Calculated properties

HfTiNi2Ge2 (P-4m2, tetragonal) by Meep, on r2SCAN with the gap of HSE06 => wire-grid polarizer extinction ratio at 365 nm 46.7 dB, 365 nm transmittance as a wire-grid polarizer 61 %